How well do first-principles methods describe Sc3CrO6 (R-3)?

### Lattice constant a
| source | value | notes |
|---|---|---|
| vdW-DF-cx | 8.747 Å | calculated |
| PBEsol | 8.729 Å | calculated |
| revPBE+D3 | 8.775 Å | calculated |
| PBE | 8.823 Å | calculated |
| PBE+U | 8.83 Å | calculated |
| r²SCAN | 8.771 Å | calculated |
| BLYP | 8.9 Å | calculated |
| optB86b-vdW | 8.771 Å | calculated |
| vdW-DF3-opt2 | 8.765 Å | calculated |
| LDA | 8.648 Å | calculated |
| PBE0 | 8.753 Å | calculated |
| SCAN | 8.754 Å | calculated |
| HSE06 | 8.753 Å | calculated |
| HSE06+D3 | 8.696 Å | calculated |
| expt. | 8.82 Å | - |

### Lattice constant c
| source | value | notes |
|---|---|---|
| LDA | 10.03 Å | calculated |
| PBE0 | 10.22 Å | calculated |
| r2SCAN+D4 | 10.18 Å | calculated |
| MS2 | 10.22 Å | calculated |
| vdW-DF2 | 10.42 Å | calculated |
| rVV10 | 10.29 Å | calculated |
| r2SCANh | 10.2 Å | calculated |
| RPBE | 10.38 Å | calculated |
| r²SCAN | 10.21 Å | calculated |
| PBE | 10.28 Å | calculated |
| HSE06 | 10.22 Å | calculated |
| HSE06+D3 | 10.13 Å | calculated |
| revTPSS | 10.24 Å | calculated |
| HSEsol | 10.13 Å | calculated |
| expt. | 10.22 Å | - |